Computed values

Task: estimate the PBE result for hafnium incorporated on the yttrium sublattice in YAuGe in Cmc2$_1$ (1 in 8).
Answer: density of states within about 0.4 eV of the Fermi energy 0.283 states/eV per atom

Q: What does PBE give for WC-type TaC in P$\bar{6}$m2?
A: The density of states within about 0.4 eV of the Fermi energy is 0.741 states/eV per atom.

Task: estimate the LDA result for PtCuAl$_4$ in R$\bar{3}$m.
Answer: density of states within about 0.4 eV of the Fermi energy 0.344 states/eV per atom

Q: What does PBE give for TiNb$_5$Cr$_2$C$_4$ in Pm?
A: The density of states within about 0.4 eV of the Fermi energy is 0.605 states/eV per atom.

Task: estimate the LDA result for manganese incorporated on the tantalum sublattice in Ta$_2$NbC$_3$ in Immm (25% Mn).
Answer: density of states within about 0.4 eV of the Fermi energy 0.457 states/eV per atom, spin polarisation of the electronic states near the Fermi level 6.76 %, net magnetic moment of the simulation cell (spin only) 2.401 Bohr magnetons and maximum site-projected spin moment 2.183 Bohr magnetons

Task: estimate the PBEsol result for TaNbCo4 in F-43m.
Answer: density of states within about 0.4 eV of the Fermi energy 1.455 states/eV per atom

Task: estimate the PBE result for Cu substituting for Mn (next to 2 N) in Mn6Ga2CN in P4/mmm (16.7% Cu).
Answer: density of states within about 0.4 eV of the Fermi energy 0.748 states/eV per atom, spin polarisation of the electronic states near the Fermi level -20.59 %, net magnetic moment of the simulation cell (spin only) 7.344 Bohr magnetons and maximum site-projected spin moment 2.046 Bohr magnetons

Q: What does r2SCAN give for PtAuMg$_6$ in P$\bar{6}$m2?
A: The density of states within about 0.4 eV of the Fermi energy is 0.341 states/eV per atom.

Task: estimate the r2SCAN result for TiIr$_2$NbO$_8$ in Cmmm.
Answer: density of states within about 0.4 eV of the Fermi energy 0.276 states/eV per atom

Q: What does LDA give for Mo substituting for Nb in Nb in Im-3m (1 in 32)?
A: The density of states within about 0.4 eV of the Fermi energy is 1.351 states/eV per atom.

Task: estimate the PBE result for NbW$_3$S$_4$Se$_4$ in P3m1.
Answer: density of states within about 0.4 eV of the Fermi energy 0.211 states/eV per atom

Q: What does r2SCAN give for SnPbSi$_2$CGe$_3$ in Pm?
A: The density of states within about 0.4 eV of the Fermi energy is 0.120 states/eV per atom and the alloy formation enthalpy from the Amm2 parent compounds SnSi$_3$CGe$_3$ and SnPb$_3$CGe$_3$ is 33.69 meV/atom.

Task: estimate the LDA result for gallium incorporated on the cadmium sublattice in LiLaCdP$_2$ in Pmmm (25% Ga).
Answer: density of states within about 0.4 eV of the Fermi energy 0.306 states/eV per atom

Q: What does r2SCAN give for a neutral missing nickel atom (site 4 of 4) in ordered NiSi$_{0.25}$Ge$_{0.75}$ in Pm (32-atom cell)?
A: The density of states within about 0.4 eV of the Fermi energy is 0.293 states/eV per atom.

Task: estimate the SCAN result for antimony incorporated on the platinum sublattice in PtSeTe in P3m1 (25% Sb).
Answer: density of states within about 0.4 eV of the Fermi energy 0.365 states/eV per atom

Task: estimate the optB88-vdW result for antimony incorporated on the iridium sublattice in pyrite-type IrS$_2$ (25% Sb).
Answer: density of states within about 0.4 eV of the Fermi energy 0.576 states/eV per atom

Q: What does PBEsol give for a neutral missing cobalt atom in HfCo$_4$Al$_8$ in C2/m (26-atom cell)?
A: The density of states within about 0.4 eV of the Fermi energy is 0.576 states/eV per atom.

Q: What does LDA give for Cl substituting for S (next to 3 Mo) in TaMoS2Se2 in P3m1 (under -1.5% of biaxial strain in the (0001) plane, 25% Cl) (remark: doubtful: the average over energy may be far from the value at the Fermi level itself, and can even change the other way)?
A: The density of states within about 0.4 eV of the Fermi energy is 0.531 states/eV per atom.

Task: estimate the PBE+D3(BJ) result for neutral platinum on the sulfur site in PtSTe in P3m1 (27-atom cell).
Answer: density of states within about 0.4 eV of the Fermi energy 0.268 states/eV per atom

Q: What does PBEsol give for gallium incorporated on the cobalt sublattice in CoNiGeSi in Pmn2$_1$ (25% Ga)?
A: The density of states within about 0.4 eV of the Fermi energy is 0.356 states/eV per atom.

Q: What does PBE give for Sn3Si4Ge in Cm?
A: The density of states within about 0.4 eV of the Fermi energy is 0.191 states/eV per atom and the alloy formation enthalpy from the Cm parent compounds Sn$_3$Ge$_5$ and Sn$_3$Si$_5$ is 3.129 meV/atom.

Task: estimate the LDA result for Bi substituting for Sn in δ-AuSn in P63/mmc (1 in 16) (remark: doubtful).
Answer: density of states within about 0.4 eV of the Fermi energy 0.327 states/eV per atom

Q: What does PBE give for rhombohedral Mg₂AuZnSn₂ in R3m, No. 160?
A: The density of states within about 0.4 eV of the Fermi energy is 0.286 states/eV per atom.

Task: estimate the LDA result for neutral titanium on the hafnium site in HfTi$_2$N$_3$ in I4/mmm (30-atom cell).
Answer: density of states within about 0.4 eV of the Fermi energy 0.403 states/eV per atom

Task: estimate the r2SCAN result for cadmium incorporated on the indium sublattice in ScInZr$_2$N$_4$ in R3m (1 in 4).
Answer: density of states within about 0.4 eV of the Fermi energy 0.180 states/eV per atom

Task: estimate the r2SCAN+D3(BJ) result for lanthanum incorporated on the zirconium sublattice in ZrSe$_3$ in P2$_1$/m (25% La).
Answer: density of states within about 0.4 eV of the Fermi energy 0.348 states/eV per atom

Q: What does TPSS give for tetragonal ZrAl$_3$?
A: The density of states within about 0.4 eV of the Fermi energy is 0.271 states/eV per atom.

Task: estimate the optB88-vdW result for 1T-PtTe$_2$.
Answer: density of states within about 0.4 eV of the Fermi energy 0.380 states/eV per atom

Task: estimate the r2SCAN result for the neutral copper interstitial in MoO$_3$ in Pm$\bar{3}$m (32-atom cell).
Answer: density of states within about 0.4 eV of the Fermi energy 0.240 states/eV per atom

Task: estimate the r2SCAN result for chlorine incorporated on the nitrogen sublattice (next to 2 Hf and 4 Zr) in ordered Hf$_{0.25}$Zr$_{0.75}$N in Imm2 (6.25% Cl).
Answer: density of states within about 0.4 eV of the Fermi energy 0.272 states/eV per atom

Task: estimate the BLYP result for mercury incorporated on the aluminum sublattice in Li$_2$PdAl in F$\bar{4}$3m (1 in 8).
Answer: density of states within about 0.4 eV of the Fermi energy 0.382 states/eV per atom

Task: estimate the r2SCAN+D3(BJ) result for N substituting for S (next to 3 Ti) in TiMoS4 in P-6m2 (1 in 16) (remark: doubtful: the average over energy may be far from the value at the Fermi level itself, and can even change the other way).
Answer: density of states within about 0.4 eV of the Fermi energy 0.170 states/eV per atom